Compound  Symmetry  Case  Method  Result
orthorhombic Al2InB2Sb4P  Imm2  -  vdW-DF-C09  direction-averaged hole mass mh (harmonic mean) 0.169 m_0
monoclinic indium gallium aluminum telluride (InGaAlTe3)  Cm  -  MVS  calculated energy band gap 2.0 eV
rhombohedral Pt2AuSn4 intermetallic  R-3m  (0001) biaxial strain, ε = +2%  r2SCAN  cell volume per atom 23 Å^3/atom
Cd2Sc3AlO8  R-3m  -  HSE06  calculated Eg^dir 4.079 eV